[PW91] PtClBr, nanosheet (remark: doubtful: it includes the strain energy of another functional's geometry): ΔE_f = 0.00 eV per atom
[DFT (LDA)] Pb3CdSe4 (C2/m): ΔE_f = -0.49 eV per atom
[DFT-PBEsol] ordered Hf0.5Zr0.5N (P-6m2, #187) (remark: doubtful: it includes the strain energy of another functional's geometry): ΔE_f = -1.93 eV per atom
[MS2] Ta2LaCeSeS (P4mm, #99), 1 + 1 superlattice: ΔE_f = -0.69 eV per atom
[PET-MAD-S 1.6 (machine-learned potential)] NbSF2 (P4/mmm, #123): ΔE_f = -2.27 eV per atom
[DFT-PBE] bismuth scandium aluminum oxide (Bi2ScAlO6) (R3, #146), 2 + 2 superlattice (remark: doubtful: it includes the strain energy of another functional's geometry): ΔE_f = -2.17 eV per atom
[AM05] tantalum niobium vanadium carbide (TaNbVC2) (R3m, #160) (remark: doubtful: it includes the strain energy of another functional's geometry): ΔE_f = -0.56 eV per atom
[DFT-PBEsol] Al2GaInAsP2Sb (Pm, #6), 3 + 3 superlattice: ΔE_f = -0.26 eV per atom
[PBE+D3(BJ)] CuSr2O2Br (R-3m, #166) (remark: doubtful: it includes the strain energy of another functional's geometry): ΔE_f = -2.15 eV per atom
[r2SCAN+D3(BJ)] BiSbSe2Te, nanosheet (remark: doubtful: it includes the strain energy of another functional's geometry): ΔE_f = -0.20 eV per atom
[DFT-r2SCAN] Ca-In compound CaIn2 (Fd-3m, #227): ΔE_f = -0.46 eV per atom
[DFT (LDA)] Bi2Se2Te, nanosheet (remark: doubtful: it includes the strain energy of another functional's geometry): ΔE_f = -0.22 eV per atom
[DFT-PBEsol] lithium magnesium bismuth arsenide (Li2Mg2BiAs) (P21/m, #11), 2 + 2 superlattice: ΔE_f = -0.53 eV per atom
[DFT-r2SCAN] TaS2, sheet (remark: doubtful: it includes the strain energy of another functional's geometry): ΔE_f = -1.19 eV per atom
[DFT-PBEsol] Fe4MnPtPd2 (Pmmm), 1 + 1 superlattice: ΔE_f = 0.04 eV per atom
[DFT-r2SCAN] Ti2SiPb (Pmmm, #47) (remark: doubtful: it includes the strain energy of another functional's geometry): ΔE_f = -0.11 eV per atom
[DFT-PBEsol] Ga4P2AsSb (Cm): ΔE_f = -0.26 eV per atom
[DFT-PBE] yttrium hafnium titanium carbide (Y2HfTiC8) (Pmmm, #47), 2 + 2 superlattice (remark: doubtful: it includes the strain energy of another functional's geometry): ΔE_f = 0.18 eV per atom
[MS2] ordered In0.5Ga0.5Te, nanosheet (remark: doubtful: it includes the strain energy of another functional's geometry): ΔE_f = -0.30 eV per atom
[revPBE] CdMgSeS (I212121, #24), 1 + 1 superlattice: ΔE_f = -1.02 eV per atom
[DFT-PBEsol] MnP-type PdSi (Pnma): ΔE_f = -0.63 eV per atom; vs experimental value: formation enthalpy -57.7 kJ/mol, or -0.299 eV/atom (298 K)
[MACE-MPA-0 (machine-learned potential)] Y2TaNbO8 (P1), 2 + 2 superlattice: ΔE_f = -3.26 eV per atom
[DFT-PBEsol] GaInYScN4 (R-3m, #166), 2 + 2 superlattice: ΔE_f = -0.91 eV per atom
[MACE-MPA-0 (machine-learned potential)] Nb3TaC2N2 (Pmm2, #25), 1 + 1 superlattice: ΔE_f = -0.78 eV per atom
[SCAN] CuRuRhNiAl4 (Pm), 2 + 2 superlattice (remark: doubtful: it includes the strain energy of another functional's geometry): ΔE_f = -0.85 eV per atom
[DFT-PBEsol] Mo-Ni-Cu-Al compound MoNiCuAl (Pmmm, #47): ΔE_f = -0.05 eV per atom
[DFT (LDA)] VSSe, nanosheet (remark: doubtful: it includes the strain energy of another functional's geometry): ΔE_f = -0.83 eV per atom
[LAK] TiNbRu2Al4 (P-4m2) (remark: doubtful: it includes the strain energy of another functional's geometry): ΔE_f = -0.53 eV per atom
[DFT-PBE] lithium silver fluoride (LiAgF2) (P63/mmc, #194) (remark: doubtful: it includes the strain energy of another functional's geometry): ΔE_f = -1.89 eV per atom
[PET-OMat-S (machine-learned potential)] Nb4CN2 (I-4m2, #119): ΔE_f = -0.82 eV per atom
[PET-OMAD-S (machine-learned potential)] HfTi2SiS8 (Pmmm, #47), 1 + 1 superlattice: ΔE_f = -1.07 eV per atom
[PW91] Mg-Au-Ag-Cd compound Mg2AuAgCd2 (P-6m2, #187) (remark: doubtful: it includes the strain energy of another functional's geometry): ΔE_f = -0.25 eV per atom